Computed values

Compound & Space group & Method & Density of states within about 0.4 eV of the Fermi level [states/eV per atom] & Highest zone-centre vibration of the computed cell [cm⁻¹] & Energy of mixing from CaMgAu2Zn and CaMgAg2Zn in the I-4m2 structure [meV/atom] \\
\hline
Ag$_{3}$AuCa$_{2}$Mg$_{2}$Zn$_{2}$ & C2 & r2SCAN & 0.433 & 242.2 & -1.812 \\